Calculated properties

[r²SCAN] HfO2 (Pca21), Mg migration by the vacancy mechanism, polar orthorhombic, on Hf's site, paired with a vacancy of Hf, charge -6 (remark: The guest and the vacancy have formal charges of one sign, so they may repel, and be kept together only by the definition): migration barrier E_m in the [0 0 1] direction = 2.38 eV, upper limit on E_mig for (0 1 0) in-plane diffusion = 2.42 eV, activation barrier for 3D migration (upper bound) = 3.56 eV
[HSE06] corundum aluminum oxide (R-3c), oxygen-vacancy-assisted migration of oxygen-site sulfur, q = +2: energy barrier for three-dimensional migration = 2.29 eV, highest saddle-point energy for solute jumps = 2.29 eV
[HSE06] 4H-silicon carbide (P6_3mc), diffusion of interstitial sulfur, q = 0: migration energy barrier E_m parallel to the (0 0 1) plane = 1.41 eV
[r2SCAN on a learned potential's paths] orthorhombic platinum monogermanide, diffusion of interstitial germanium, path: the easiest: activation energy for migration = 0.52 eV